The (001) surface of ScSbO₄ (#14) (5.3 Å thick film) was studied in r2SCAN, where its electron affinity equals 4.40 eV. Ag₂AuSn (#123) was studied in rev-vdW-DF2, where its density of states within about 0.4 eV of the Fermi level equals 0.310 states/eV per atom. Within SCAN+rVV10, a neutral Sc vacancy (V(Sc)) in ScGaAl₂N₄ (#65) (32-atom supercell, referenced to the pure elements) (remark: doubtful: it includes the strain energy of another functional's geometry) is found to have a defect formation energy of 8.68 eV. Within HLE16, a (001)-oriented slab of lutetium orthovanadate (LuVO₄) (around 8 Å in thickness, indices relative to the ordered structure's axes) is found to have an electron affinity of 6.76 eV. The (11-20) surface of NiAgBi₂ (#164) (12.9 Å thick film) was studied in OFR2 (remark: doubtful: it includes the strain energy of another functional's geometry), where its surface energy equals 0.74 J/m2. Within LDA, a Sc dopant on a vanadium site (Sc(V)) in scheelite-type yttrium orthovanadate (sublattice concentration 1/4) is found to have a net spin moment of the cell of 2.002 μB and a largest spin moment on one atom of 0.443 μB. Within r2SCAN+D4+SOC, a neutral Te vacancy (V(Te)) (site 3 of 3) in Cd₈S₅Te₃ (#8) (32-atom supercell, referenced to the pure elements) (remark: doubtful: it includes the strain energy of another functional's geometry) is found to have a defect formation energy of 2.42 eV. The (100) surface of Ti₂Te₃ (#12) (12.0 Å thick film) was studied in HSE06 (remark: doubtful), where its electron affinity equals 4.22 eV. The (100) surface of Ta₂Ge (#62) (13.6 Å thick film) was studied in HSE06, where its work function equals 3.52 eV. Within r2SCAN+SOC, the (11-20) surface of Ti₂GaC (#160) (9.1 Å thick film) is found to have a density of states within about 0.2 eV of the Fermi level of 0.672 states/eV per atom. A neutral Ru vacancy (V(Ru)) in RuAgO₃ (#47) (30-atom supercell, referenced to the pure elements) was studied in PBEsol (remark: doubtful), where its defect formation energy equals 3.31 eV. Within PBEsol, a neutral Rh-on-Pt antisite defect (Rh(Pt)) in Rh₂Pt (#62) (24-atom host supercell, Rh-rich regime) is found to have a defect formation energy of -0.01 eV. Within PBEsol, a (101)-oriented slab of TiBi₂ (approximately 9 Å thick, with Pb on the outermost Bi sites) is found to have a work function of 3.98 eV. Tl2Cu2ZrS4 (C2/m) was studied in HSE06, where its lattice constant a equals 13.92 Å, its lattice constant b equals 3.801 Å, its lattice constant c equals 7.727 Å, its density equals 6.484 g/cm³, its mean distance to the nearest neighbour equals 2.531 Å and its β of the conventional cell equals 108.9 °. Mo₂S₃Se (#1) was studied in PET-OMat-S+D3(BJ) (machine-learned potential), where its volume equals 17.9 Å³/atom. The (11-20) surface of TlSbTeO₆ (#149) (5.3 Å thick film) was studied in EV93, where its electron affinity equals 3.66 eV.